Calculated properties

Compound	Symmetry	System	Functional	Remark	WF [eV]
Zr$_5$TiC$_6$ (1 0 0)	C2/m, No. 12	20.8 Å film	HSE06	doubtful	4.16